DFT results

formula & space group & method & result & measured \\
\hline
HfW15B16 & C2 & DFT-r2SCAN & mass per unit volume 15.43 g/cm^3; signed distance to the hull of all other phases (positive above) 28 meV/atom; atomization energy per atom 7.43 eV per atom; density of states at the Fermi energy 0.37 per eV per atom & - \\
Cs2ThTe3 & C2/m & r2SCAN+rVV10 & mass per unit volume 5.42 g/cm^3; signed distance to the hull of all other phases (positive above) -44 meV/atom; atomization energy per atom 4.04 eV per atom & - \\
ZnGeTeO$_{6}$ & P4$_{2}$nm, No. 102 & r2SCAN+rVV10 & mass per unit volume 6.46 g/cm^3; signed distance to the hull of all other phases (positive above) 8 meV/atom; atomization energy per atom 4.33 eV per atom & - \\
Co3B & Pnma & DFT-r2SCAN & mass per unit volume 8.43 g/cm^3; signed distance to the hull of all other phases (positive above) 36 meV/atom; atomization energy per atom 5.20 eV per atom; density of states at the Fermi energy 0.78 per eV per atom & density = 8.131 g/cm³ (X-ray) \\
AgCdInS$_{3}$ & Cc, No. 9 & DFT-r2SCAN & mass per unit volume 4.79 g/cm^3; signed distance to the hull of all other phases (positive above) 12 meV/atom; atomization energy per atom 3.16 eV per atom & - \\
Zr5Ru19P12 & P-62m & DFT-r2SCAN & mass per unit volume 8.90 g/cm^3; signed distance to the hull of all other phases (positive above) -13 meV/atom; atomization energy per atom 6.13 eV per atom; density of states at the Fermi energy 0.46 per eV per atom & - \\
Zr$_{5}$Si$_{2}$Sb$_{2}$ & Cmce, No. 64 & DFT-r2SCAN & mass per unit volume 6.67 g/cm^3; signed distance to the hull of all other phases (positive above) -14 meV/atom; atomization energy per atom 5.69 eV per atom; density of states at the Fermi energy 0.48 per eV per atom & - \\
ordered Mg$_{0.6}$Zn$_{0.4}$Te & I$\bar{4}$m2, No. 119 & r2SCAN+rVV10 & mass per unit volume 4.47 g/cm^3; signed distance to the hull of all other phases (positive above) 13 meV/atom; atomization energy per atom 2.94 eV per atom & - \\
TiNb$_{2}$C$_{2}$ & R$\bar{3}$m, No. 166 & DFT-r2SCAN & mass per unit volume 6.83 g/cm^3; signed distance to the hull of all other phases (positive above) -14 meV/atom; atomization energy per atom 7.32 eV per atom; density of states at the Fermi energy 0.23 per eV per atom & - \\
Y$_{8}$Al$_{7}$SbO$_{24}$ & P$\bar{1}$, No. 2 & r2SCAN0 & mass per unit volume 5.50 g/cm^3; signed distance to the hull of all other phases (positive above) 125 meV/atom & - \\
Bi11CrF36 & C2 & DFT-PBEsol & mass per unit volume 8.13 g/cm^3; signed distance to the hull of all other phases (positive above) 47 meV/atom & - \\
Nb2CSe2 & P-3m1 & vdW-DF-cx & mass per unit volume 6.98 g/cm^3; signed distance to the hull of all other phases (positive above) 7 meV/atom; density of states at the Fermi energy 0.19 per eV per atom & - \\
Nb3SI4Cl3 & P3m1 & r2SCAN+rVV10 & mass per unit volume 5.03 g/cm^3; signed distance to the hull of all other phases (positive above) 1 meV/atom; atomization energy per atom 4.17 eV per atom & - \\
BiCd$_{2}$SbO$_{6}$ & R3, No. 146 & DFT-r2SCAN & mass per unit volume 7.84 g/cm^3; signed distance to the hull of all other phases (positive above) 25 meV/atom; atomization energy per atom 3.80 eV per atom & - \\
K$_{2}$LiFeO$_{3}$ & Cmme, No. 67 & r2SCAN+U & mass per unit volume 3.05 g/cm^3; signed distance to the hull of all other phases (positive above) 44 meV/atom & - \\
VCoAl & Cmcm, No. 63 & DFT-PBEsol & mass per unit volume 6.38 g/cm^3; signed distance to the hull of all other phases (positive above) -1 meV/atom; density of states at the Fermi energy 0.43 per eV per atom & - \\